Calculated properties

DFT-HSE06 run on Sn2PbSi (P3m1) finished: density of states within about 0.2 eV of the Fermi energy = 0.104 states/eV per atom, isotropic shear modulus μ (Hill approximation) = 26.22 GPa, Young's modulus (Voigt–Reuss–Hill average) = 66.06 GPa, elastic constant C11 = 81.03 GPa, elastic constant C12 = 30.25 GPa, elastic constant C13 = 22.40 GPa
DFT-r2SCAN run on Cs2PbBrI3 (Immm), +1.6% biaxial strain in the (001) plane, other dimensions held finished: theoretical lowest direct band-gap energy E_dir = 2.318 eV
r2SCAN+SOC run on CaLaAuCu (P3m1) finished: theoretical bandgap energy = 0.0 eV
DFT-PBEsol run on ordered HfTe0.25Se0.75 (C2) finished: theoretical bandgap energy = 0.0 eV
AFQMC run on BeO (P42/mnm) finished: cohesive energy Ec = 6.181 eV atom⁻¹ [measured: BeO (P63mc): cohesive energy = 283 kcal/mol, or 6.14 eV per atom (four-coordinate structure)]
WC run on Hf2MoIn (P4/mmm), at 6 GPa finished: theoretical bandgap energy = 0.0 eV
DFT (LDA) run on Al2NP (R3m), at 10 GPa finished: volume per atom = 14 Å³/atom
DFT-r2SCAN run on B2 RuAl (Pm-3m) finished: K0 = 224 GPa [measured: bulk modulus = 208 GPa]
SOGGA run on Ba2CoAuN (P4/mmm) finished: volume per atom = 22 Å³/atom
rigid-ion Morse (force field) run on rutile GeO2, +5.4% shear strain between [001] and [100] finished: strain energy = 14.46 meV/atom, shear stress τ = 9.103 GPa
DFT (LDA) run on AgFeS2 (I-4) finished: highest spin moment of any atom = 3.144 μ_B
MACE-MPA-0 (machine-learned potential) run on VRuGa (I4mm) (remark: without LO-TO splitting) finished: highest phonon wavenumber at q = 0 (without LO–TO splitting) = 239 cm-1